Computed values

| Crystal | Space group | System | Functional | Result |
|---|---|---|---|---|
| FeTaNbO6 | Cm | two-up, one-down spin sequence | HSE06 | max. atomic spin moment ms 3.687 μ_B; total energy with respect to the ferromagnetically initialised state 1.195 meV per Fe atom |
| pyrite-type SiN2 | - | (001) biaxial strain, ε = -1.2% | PBEsol | atomic volume 7.2 Å³/atom |
| TiLi | P4/nmm | - | OFR2 | enthalpy of formation 0.12 eV per atom |
| P2Se | P-3m1 | - | OFR2 | DOS near EF (about ±0.2 eV) 0.079 states/eV per atom |
| C6N6S3 | P21 | pressurized to 2 GPa | PBE0 | calculated band gap 2.58 eV |
| K6Bi2SC4O16 | Fd-3 | - | MACE-MPA-0 (machine-learned potential) | atomic volume 16.7 Å³/atom |
| CaAs4 | P21/c | - | HSE06 | calculated band gap 1.15 eV |
| Cd5PbS3Se3 | P3m1 | - | SevenNet-l3i5 (machine-learned potential) | min. optical phonon freq. at Γ (imag. as negative) 10.71 cm⁻¹ |